Formula & Space group & Case & Functional & Remark & Result \\
\hline
sodium titanium oxide Na$_{4}$Ti$_{11}$O$_{24}$ & C2/m & - & r2SCAN meta-GGA & - & density 3.53 g/cm³; energy above competing phases 11 meV/atom; cohesive energy 6.31 eV/atom \\
Sc$_{2}$B$_{3}$H & R$\bar{3}$m & - & phonons alone in r2SCAN, at 300 K & - & mean free path of electrons at 300 K in r2SCAN 10.2 nm \\
Li4PtAg & P-3m1 & - & r2SCAN meta-GGA & - & phonon-limited resistivity at 300 K 11 μΩ cm \\
potassium chromium chloride K$_{2}$CrCl$_{6}$ & I4/mmm & - & r2SCAN+rVV10 & the magnetic order is undecided & net magnetic moment 0.0 μB/atom \\
radium rhodium boride Ra$_{2}$Rh$_{5}$B$_{4}$ & Fmmm & - & DFT (PBE) & - & density 9.70 g/cm³; cohesive energy 5.46 eV/atom; states at Fermi level 0.46 per eV per atom \\
ScSI & Pmmn & - & r2SCAN+D4 with independent particles and HSE06's gap & - & spread of the onset of absorption between polarisations 0.48 eV \\
wurtz-kesterite Li$_{2}$ZnSnSe$_{4}$ & - & - & r2SCAN+rVV10 & - & formation energy -0.9 eV/atom \\
CaAc2HfS6 & P21/c & gap: HSE06, wavelength: 589, thickness: 500 & r2SCAN with spin-orbit coupling, by independent particles and with the shift to HSE06's gap, at 589 nm & - & refractive index at 589 nm, if that lies below the direct gap with spin-orbit coupling 2.57; birefringence at 589 nm, if that lies below the direct gap with spin-orbit coupling 0.055 \\
PbBiTe & P3m1 & - & r2SCAN+rVV10 & - & volume 33 Å³/atom \\
CsCuSe & Cmcm & - & HSE06 hybrid DFT & - & calculated band gap 2.5 eV \\
In$_{2}$TeSe & R3m & - & r2SCAN meta-GGA & - & density-of-states mass of the holes 0.835 mₑ; holes' distance to the next band at their edge 0.54 eV; mean mass of the heavier carrier 0.34 mₑ \\
SbI3 & Pnma & - & r2SCAN+D4 & - & frequency of ¹²¹Sb's highest NQR line 66.1 MHz \\